{"compound": "OH on bare beta-Si3N4(0001)", "system": "coverage 0.67 per nm², intact", "method": "ωB97M-V//r2SCAN+rVV10", "remark": "not checked against measurements; the surface is metastable, as it has a lower form", "adsorption energy, defined as E(adsorbate/surface) − E(surface) − E(free adsorbate) [eV]": -4.24}
{"compound": "amorphous 2:1:2 indium-gallium-zinc oxide", "system": "In atom (with a share of the trapped electrons; neighbours O at 2.12, 2.19, 2.39 and 2.42 Å; nearest metal In at 3.10 Å; 1.85 Å from the defect) at an O vacancy (charge 0; the missing O was bonded to 3 In; nearest metals In at 1.8 Å, In at 1.9 Å, In at 2.5 Å, In at 3.2 Å and Zn at 3.5 Å)", "method": "r2SCAN meta-GGA", "remark": "not checked against measurements; a learned potential made the glass; with the core hole its sign may differ", "initial-state In 1s binding energy relative to the average for indium in the defect-free film [eV]": 0.21, "In 1s binding energy shift without final-state effects, relative to the same atom in the absence of the defect [eV]": 0.15}
{"compound": "Al7BN8", "space_group": "Cm, No. 8", "system": "substitutional Sn impurity at the Al site, an ordered alloy, on the 4b site with 4 N neighbours at a mean 1.90 Å", "method": "r2SCAN meta-GGA", "tin Bader net charge at a total defect charge of +1 [e]": 2.03, "tin Bader net charge at a total defect charge of 0 [e]": 1.55, "tin Bader net charge at a total defect charge of -1 [e]": 1.03}
{"compound": "gaseous SnS⁺", "system": "doublet, cation of: tin monosulfide", "method": "ωB97X-D3(BJ)", "Sn Hirshfeld charge [e]": 0.93, "S Hirshfeld charge [e]": 0.07, "Hirshfeld ρs(Sn)": 0.09, "Hirshfeld ρs(S)": 0.91}